Simulation summary

cubic ordered BeTe$_{0.25}$Se$_{0.75}$ (P-43m, no. 215) / PET-OMAD-S+D3(BJ) (machine-learned potential) / energy of mixing from BeTe and BeSe in the F-43m structure 29.97 meV/atom